DFT results

GGA-PBEsol predicts that rhombohedral AlScO₃ (#148) has a static k value of 16.

GGA-PBEsol predicts that cubic RuSr₂H₆ (#225) has a static k value of 11.

r²SCAN gives monoclinic BiYLi₂Te₄ (#10) a static k value of 60.

GGA-PBEsol predicts that cubic GaIrTiSr (#216) (remark: doubtful) has a static k value of 58.